Computed values

1. ordered BiSbSe1.5Te1.5 [P1, no. 1], neutral tellurium-on-selenium antisite defect (next to 1 Bi and 2 Sb), 30 atoms per supercell: r2SCAN+D4 computed widest band gap in the vicinity of the Fermi level 0.230 eV, computed energy gap between occupied and unoccupied states 0.230 eV
2. ordered ZnS0.5Se0.5 [P3m1, no. 156]: HSE06 computed widest band gap in the vicinity of the Fermi level 2.777 eV, computed energy gap between occupied and unoccupied states 2.777 eV
3. ordered In0.75Al0.25N [Pm, no. 6], neutral interstitial argon, 32 atoms per supercell: r²SCAN computed widest band gap in the vicinity of the Fermi level 0.634 eV, computed energy gap between occupied and unoccupied states 0.634 eV
4. Pb6S7Sn [R-3m, no. 166]: LAK computed widest band gap in the vicinity of the Fermi level 0.891 eV, computed energy gap between occupied and unoccupied states 0.891 eV